Simulation summary

At the HSE06 hybrid DFT level, a Li(i)-Fe(Ga) pair in gallium nitride (GaN) (charge 0, spin 2, about Cs symmetry, nucleus: Ga with 4 N at 1.91 to 1.97 Å, 3.19 Å from the atom with the most spin) (remark: the isotropic part lacks core polarization) shows a ⁶⁹Ga isotropic hyperfine coupling of 9.18 MHz and a b(⁶⁹Ga) (axial hf term, A∥ = a + 2b) of 0.82 MHz.